DFT results

| Crystal | Space group | Method | Remark | Result |
|---|---|---|---|---|
| L12 TiPd3 | - | GGA-PBEsol | - | B_0 208 GPa |
| hexagonal WZrS4 | P-6m2 | r²SCAN | doubtful | N(E) within ~0.2 eV of E_F 0.145 states/eV per atom |
| tetragonal Sr2HfSnO6 | I4/m | GGA-PBEsol | - | ΔH_f -2.9 eV per atom |
| monoclinic WRu3O8 | C2/m | GGA-PBEsol | - | smallest first-neighbour distance of oxygen 1.927 Å; largest O–ligand distance in the first coordination shell 2.025 Å |